BAs (space group F-43m) doped with C to 1.1×10²¹ cm⁻³ (3.12% substitution of As), periodic dopants in the neutral charge state, lattice vectors of the r2SCAN-relaxed undoped host, spin-orbit effects omitted | HSE06 on r2SCAN geometries (remark: not checked against measurements) | Fermi level below the valence band edge (undoped host with as many holes in jellium): 0.392 eV
F-43m CdTe containing 9.0×10²⁰ cm⁻³ of Sb_Te defects (6.25% of Te sites), periodic impurity array (q = 0), undoped r2SCAN+rVV10 latt. params., w/o SOC | HSE06 on r2SCAN geometries (remark: not checked against measurements) | Fermi level below the valence band edge (undoped host with as many holes in jellium): 0.209 eV
F-43m AlP containing 7.6×10²⁰ cm⁻³ of Zn_Al defects (3.12% of Al sites), periodic dopants in the neutral charge state, lattice vectors of the r2SCAN-relaxed undoped host, spin-orbit effects omitted | LAK on r2SCAN geometries (remark: not checked against measurements) | Fermi level below the valence band edge (undoped host with as many holes in jellium): 0.128 eV
F-43m BP containing 6.7×10²⁰ cm⁻³ of Be_B defects (1.56% of B sites), periodic dopants in the neutral charge state, lattice vectors of the r2SCAN-relaxed undoped host, spin-orbit effects omitted | TASK on r2SCAN geometries (remark: not checked against measurements) | Fermi level below the valence band edge (undoped host with as many holes in rigid bands): 0.260 eV | density of states at the Fermi level (undoped host with as many holes in rigid bands): 4e+21 per eV per cm³